DFT results

| Compound | Symmetry | System | Method | Remark | Result | measured |
|---|---|---|---|---|---|---|
| PbMoO3 | Pm-3m | at 20 GPa | DFT-r2SCAN | - | density of states within about 0.2 eV of the Fermi level 0.355 states/eV per atom | - |
| Mn2CoO3 | Immm | - | DFT-PBEsol | - | density of states within about 0.2 eV of the Fermi level 0.551 states/eV per atom; spin polarisation near the Fermi level 6.43 %; largest spin moment on one atom 4.050 μB | - |
| rock-salt NiO | - | +1.2% biaxial strain in the (001) plane | WC | not the ground state; doubtful | density of states within about 0.2 eV of the Fermi level 0.627 states/eV per atom; mean Fermi velocity 3.179 10⁵ m/s; largest spin moment on one atom 1.357 μB | unstrained NiO (Fm-3m): ordered moment 1.9 μB (for Ni) |
| fluorite-type CoSi2 | Fm-3m | -2.25% biaxial strain in the (111) plane, other dimensions held | DFT-PBE | - | density of states within about 0.2 eV of the Fermi level 0.333 states/eV per atom; mean Fermi velocity 7.585 10⁵ m/s; energy relative to the unstrained cell 18.35 meV/atom; mean in-plane stress, positive in tension -10.51 GPa | - |